According to r2SCAN+rVV10, InTeSe [P21/c] has a pressure derivative of the band gap of -79.6 meV/GPa, a theoretical band gap volume deformation potential of 1.56 eV, a theoretical slope of the minimum direct gap vs. ln(V/V0) of 1.16 eV and a bulk modulus B of 19.6 GPa.
In experiments on GaN (Fm-3m), the bulk modulus is 208 GPa (rock salt, high-pressure phase, bulk sample, high-pressure X-ray diffraction). In experiments on GaN (P63mc), the pressure slope of the gap is 42 meV/GPa. According to DFT-r2SCAN, B1 GaN has a pressure derivative of the band gap of 28.0 meV/GPa, a theoretical band gap volume deformation potential of -6.83 eV, a theoretical slope of the minimum direct gap vs. ln(V/V0) of -13.3 eV and a bulk modulus B of 244 GPa.
At the r2SCAN+rVV10 level, Al2O12Si4 [P-1] shows a pressure derivative of the band gap of -9.0 meV/GPa, a theoretical band gap volume deformation potential of 0.39 eV, a theoretical slope of the minimum direct gap vs. ln(V/V0) of 0.41 eV and a bulk modulus B of 43.4 GPa.
At the DFT-r2SCAN level, F5Rb2Sb [Cmcm] shows a pressure derivative of the band gap of 54.1 meV/GPa, a theoretical band gap volume deformation potential of -1.20 eV, a theoretical slope of the minimum direct gap vs. ln(V/V0) of -1.17 eV and a bulk modulus B of 22.2 GPa.
At the r2SCAN+rVV10 level, LaSiTe3 [P21/c] shows a pressure derivative of the band gap of -33.8 meV/GPa, a theoretical band gap volume deformation potential of 1.30 eV, a theoretical slope of the minimum direct gap vs. ln(V/V0) of 0.74 eV and a bulk modulus B of 38.3 GPa.
At the r2SCAN+U level, tetragonal Ruddlesden–Popper Ca3Mn2O7 shows a pressure derivative of the band gap of 27.5 meV/GPa, a theoretical band gap volume deformation potential of -4.71 eV, a theoretical slope of the minimum direct gap vs. ln(V/V0) of -4.71 eV, a d ln μ/d ln V of the magnetic moment μ of 0.38 and a bulk modulus B of 171 GPa.
At the r2SCAN+rVV10 level, ZnInAlTe4 [I-4] shows a pressure derivative of the band gap of -83.5 meV/GPa, a theoretical band gap volume deformation potential of 2.83 eV, a theoretical slope of the minimum direct gap vs. ln(V/V0) of -1.61 eV and a bulk modulus B of 33.9 GPa.
Measurements on AlO3Y (Pnma) find a bulk modulus of 192 GPa. According to DFT-r2SCAN, orthorhombic AlO3Y has a pressure derivative of the band gap of 7.6 meV/GPa, a theoretical band gap volume deformation potential of -1.59 eV, a theoretical slope of the minimum direct gap vs. ln(V/V0) of -1.22 eV and a bulk modulus B of 209 GPa.
At the DFT-r2SCAN level, La2O6PdZn [R-3] shows a pressure derivative of the band gap of 16.3 meV/GPa, a theoretical band gap volume deformation potential of -2.74 eV, a theoretical slope of the minimum direct gap vs. ln(V/V0) of -2.74 eV and a bulk modulus B of 168 GPa.
At the DFT-r2SCAN level, AgCuF6 [R-3] shows a pressure derivative of the band gap of 29.4 meV/GPa, a theoretical band gap volume deformation potential of -0.81 eV, a theoretical slope of the minimum direct gap vs. ln(V/V0) of -0.28 eV, a d ln μ/d ln V of the magnetic moment μ of -0.61 and a bulk modulus B of 27.7 GPa.
At the r2SCAN+rVV10 level, C3H6NNaO4 [P21/c] shows a pressure derivative of the band gap of -66.9 meV/GPa, a theoretical band gap volume deformation potential of 1.62 eV, a theoretical slope of the minimum direct gap vs. ln(V/V0) of 1.54 eV and a bulk modulus B of 24.2 GPa.
According to DFT-r2SCAN, CdCsPbRb [P21/m] has a pressure derivative of the band gap of -50.6 meV/GPa, a theoretical band gap volume deformation potential of 0.59 eV, a theoretical slope of the minimum direct gap vs. ln(V/V0) of 1.26 eV and a bulk modulus B of 11.7 GPa.
According to DFT-r2SCAN, Cu2O7Sr4 [P21/c] has a pressure derivative of the band gap of 0.9 meV/GPa, a theoretical band gap volume deformation potential of -0.10 eV and a bulk modulus B of 105 GPa.
At the r2SCAN+U level, Cs3MnF7 [P4/mbm] shows a pressure derivative of the band gap of -19.9 meV/GPa, a theoretical band gap volume deformation potential of 0.52 eV, a theoretical slope of the minimum direct gap vs. ln(V/V0) of 0.54 eV, a d ln μ/d ln V of the magnetic moment μ of 0.04 and a bulk modulus B of 26.2 GPa.
At the r2SCAN+rVV10 level, Tl2CdCl4 [Pbam] shows a pressure derivative of the band gap of -248 meV/GPa, a theoretical band gap volume deformation potential of 5.50 eV, a theoretical slope of the minimum direct gap vs. ln(V/V0) of 5.65 eV and a bulk modulus B of 22.2 GPa.
According to r2SCAN+rVV10, Cl6HgLiPa [P-31c] has a pressure derivative of the band gap of -340 meV/GPa, a theoretical band gap volume deformation potential of 2.03 eV, a theoretical slope of the minimum direct gap vs. ln(V/V0) of 2.03 eV and a bulk modulus B of 6.0 GPa.